{"formula": "Sc5Sb2Te2", "sg": "Cmce", "xc": "r2SCAN+rVV10", "net magnetic moment μ [μB/atom]": 0.00}
{"formula": "La2NdCuAl2O9", "sg": "C2/c, monoclinic", "xc": "r2SCAN", "remark": "4f moments left out", "net magnetic moment μ [μB/atom]": 0.00}
{"formula": "Nd2Rh2Al", "sg": "C2/c", "xc": "r2SCAN", "remark": "4f moments left out", "net magnetic moment μ [μB/atom]": 0.00}
{"formula": "RaAgAuGeS4", "sg": "C2, monoclinic", "xc": "r2SCAN", "net magnetic moment μ [μB/atom]": 0.00}
{"formula": "Ca-Ir-Be compound CaIr2Be2", "sg": "C2/m, monoclinic", "xc": "r2SCAN", "net magnetic moment μ [μB/atom]": 0.00}
{"formula": "MnHf2O5", "sg": "Cmcm", "xc": "HSE06", "net magnetic moment μ [μB/atom]": 0.00}
{"formula": "silver magnesium aluminum telluride (AgMg2AlTe4)", "sg": "I-4, tetragonal", "xc": "r2SCAN", "net magnetic moment μ [μB/atom]": 0.00}
{"formula": "magnesium titanium oxide (Mg2Ti3O8)", "sg": "P4_332, cubic", "xc": "r2SCAN", "net magnetic moment μ [μB/atom]": 0.00}
{"formula": "HgZnGeS4", "sg": "I-4", "xc": "HSE06+D3", "net magnetic moment μ [μB/atom]": 0.00}
{"formula": "CdP6ON10", "sg": "C2/m, monoclinic", "xc": "r2SCAN+rVV10", "net magnetic moment μ [μB/atom]": 0.00}
{"formula": "lithium magnesium tin selenide (Li2MgSnSe4)", "sg": "P2/m, monoclinic", "xc": "r2SCAN+rVV10", "net magnetic moment μ [μB/atom]": 0.00}
{"formula": "neodymium osmium silicide (NdOsSi)", "sg": "P4/nmm, tetragonal", "xc": "r2SCAN+rVV10", "remark": "4f moments left out", "net magnetic moment μ [μB/atom]": 0.00}
{"formula": "Sc7Pd39Sn8SiB", "sg": "Imm2", "xc": "r2SCAN", "net magnetic moment μ [μB/atom]": 0.00}
{"formula": "Mn-Fe-Co compound Mn3FeCo4", "sg": "R-3m, rhombohedral", "xc": "r2SCAN", "net magnetic moment μ [μB/atom]": 2.14}
{"formula": "La-Th-Sc-Ni compound La2ThScNi2", "sg": "Pmm2, orthorhombic", "xc": "r2SCAN", "net magnetic moment μ [μB/atom]": 0.11}
{"formula": "Ti2Ge2F15", "sg": "P3, trigonal", "xc": "r2SCAN+U+rVV10", "net magnetic moment μ [μB/atom]": 0.00}